Task: estimate the r²SCAN with HSE06 band edges result for Cd_i in brannerite-type CdO6V2 (C2/m) (remark: further charges may be stable).
Answer: spectral width of the emission at T = 300 K (h⁺ capture, initial q = +1) 0.49 eV